Compound & Space group & System & Method & ΔE_sub [eV] \\
\hline
Ti-Sn compound Ti₃Sn & Pm3̄m & Bi substituting for Ti (Bi_Ti), 1 in every 24 substituted & r2SCAN meta-GGA & 0.9 \\